DFT results

* CuDyGe (P6<sub>3</sub>mc), n-type conduction: HSE06 max. power factor/τ (T = 300 K) 4.7 ×10¹⁰ W/(m K² s), max. power factor/τ (T = 600 K) 14 ×10¹⁰ W/(m K² s), max. power factor/τ (T = 900 K) 25 ×10¹⁰ W/(m K² s)